Calculated properties

AM05 run on Pt6AuMn (space group Fm-3m, #225) (remark: not the ground state; doubtful: it includes the strain energy of another functional's geometry) finished: E_form = -0.07 eV per atom
DFT (PBEsol) run on Mg2NbIn (space group P4/mmm) finished: bulk modulus K = 85 GPa
PET-MAD-S 1.6 (machine-learned potential) run on InAlB2Sb2P2 (space group Pmm2, #25) finished: atomic volume = 20.0 Å^3/atom
DFT-LDA run on TiAs2O6F2 (space group P-3, #147) finished: atomic volume = 13.3 Å^3/atom
PET-OMat-S (machine-learned potential) run on LaPtNiSi (space group R3m) finished: VRH shear modulus G = 26.72 GPa, VRH Young's modulus = 73.95 GPa, C11 = 167.8 GPa, C12 = 85.50 GPa, C13 = 75.48 GPa, C33 = 147.8 GPa
DSH run on YScInN3 (space group I4mm), +0.8% biaxial strain in the (001) plane finished: calculated minimum vertical band gap = 1.942 eV
EAM (force field) run on Mg2Pt5Cu (space group I4/mmm, #139) finished: min. optical phonon freq. at Γ (imag. as negative) = 21.81 cm^-1
optPBE-vdW run on GaCl2I (space group C2/m, #12), at 6 GPa finished: atomic volume = 26.2 Å^3/atom
r2SCAN meta-GGA run on La2PtPdP2 (space group P-6m2, #187), +2% biaxial strain in the (0001) plane finished: calculated E_g = 0.00 eV
WC run on rutile WO2 (space group P4_2/mnm, #136), -1% biaxial strain in the (100) plane finished: mean density of states in a window of roughly ±0.2 eV centred on E_F = 0.235 states/eV per atom, elastic strain energy = 2.675 meV atom⁻¹, mean biaxial stress (tension positive) = -3.857 GPa
HSE06 hybrid DFT run on AgTlS2 (space group P-4m2, #115) finished: atomic volume = 25.7 Å^3/atom
PET-OMat-S (machine-learned potential) run on spinel Mg2GeO4 finished: min. optical phonon freq. at Γ (imag. as negative) = 196.6 cm^-1, average κ_L at 300 K = 29.40 W/m-K, direction-averaged lattice contribution to the thermal conductivity at 300 K with every element isotopically pure = 30.63 W/m-K
DFT (PBEsol) run on TiTaZnC (space group R3m) finished: Debye characteristic temperature from elastic data = 426.3 K
HSE12s run on BaNi3Li2 (space group P6/mmm, #191) finished: atomic volume = 15.7 Å^3/atom
r2SCAN meta-GGA run on InAl2PAs2 (space group Immm, #71) finished: min. optical phonon freq. at Γ (imag. as negative) = 86.66 cm^-1
HSE06 hybrid DFT run on Mg4STe2Se (space group Pm, #6) finished: calculated E_g = 2.44 eV